Task: estimate the PBEsol result for Ca3MoO6 in R3.
Answer: softest optical mode frequency at q = 0 (negative if unstable) 162.5 1/cm, ⟨ε∞⟩ 4.556, directionally averaged long-wavelength refractive index 2.134 and ne − no -0.015

Task: estimate the PBEsol result for Mn3Si in Fm-3m (remark: doubtful).
Answer: softest optical mode frequency at q = 0 (negative if unstable) 224.4 1/cm

Task: estimate the r2SCAN result for Ti3N in R-3c, rhombohedral.
Answer: softest optical mode frequency at q = 0 (negative if unstable) 157.4 1/cm

Q: What does AM05 give for NiAs-type AlAs in P63/mmc, hexagonal?
A: The softest optical mode frequency at q = 0 (negative if unstable) is 159.8 1/cm.

Task: estimate the r2SCAN result for SrPb3Se4 in Cmmm, orthorhombic (on the lattice of SrPb3S4).
Answer: softest optical mode frequency at q = 0 (negative if unstable) 37.78 1/cm

Q: What does PET-MAD-S 1.6 (machine-learned potential) give for Mo2RuIr5Al4 in I4/mmm?
A: The softest optical mode frequency at q = 0 (negative if unstable) is -106.6 1/cm.

Q: What does PBEsol give for Li2CdGeSe2Te2 in Fmm2, orthorhombic (+1% biaxial strain in the (010) plane)?
A: The softest optical mode frequency at q = 0 (negative if unstable) is 38.45 1/cm.

Task: estimate the r2SCAN+D3(BJ) result for Li2TlGaTe4 in I-4.
Answer: softest optical mode frequency at q = 0 (negative if unstable) 39.51 1/cm, ⟨ε∞⟩ 7.786 and directionally averaged long-wavelength refractive index 2.790

Task: estimate the r2SCAN result for geikielite (MgTiO3) in R-3 (-3% uniaxial strain along [0001]).
Answer: softest optical mode frequency at q = 0 (negative if unstable) 236.4 1/cm, average lattice thermal conductivity at room temperature 14.47 W/(m K), lattice thermal conductivity κ⊥ (normal to c) at room temperature 14.87 W/(m K), c-axis κ_lat at room temperature 13.67 W/(m K) and isotopically pure lattice thermal conductivity κ_pure at room temperature, averaged over x, y and z 14.64 W/(m K)
Experiment gives unstrained MgTiO3 (R-3) a thermal conductivity of 6.7 W/(m K) (ceramic, 298 K, 1.7% porosity) and a thermal conductivity of 7.53 W/(m K) (commercial dielectric ceramic grade).

Task: estimate the rev-vdW-DF2 result for Pt3AuAl8 in Pm-3m, cubic.
Answer: softest optical mode frequency at q = 0 (negative if unstable) 98.98 1/cm

Q: What does HSE06 give for Hf5Si in R32, rhombohedral?
A: The softest optical mode frequency at q = 0 (negative if unstable) is 33.69 1/cm.

Q: What does PET-OMAD-S (machine-learned potential) give for Sc2In3GaN6 in C2/m?
A: The softest optical mode frequency at q = 0 (negative if unstable) is 107.1 1/cm.

Q: What does PBEsol give for Sc4AsSe3 in Cmmm, orthorhombic (+3% biaxial strain in the (001) plane)?
A: The softest optical mode frequency at q = 0 (negative if unstable) is 77.12 1/cm.

Q: What does PET-OMAD-S (machine-learned potential) give for SbAsN6 in R3?
A: The softest optical mode frequency at q = 0 (negative if unstable) is 161.0 1/cm.

Task: estimate the PBEsol result for delafossite CuInO2 in R-3m, rhombohedral (+0.75% uniaxial strain along [11-20]).
Answer: softest optical mode frequency at q = 0 (negative if unstable) 125.1 1/cm

Q: What does PBEsol give for YSc3Al4Pb4 in Cm (on the lattice of YSc3Al4Ge4)?
A: The softest optical mode frequency at q = 0 (negative if unstable) is 64.01 1/cm.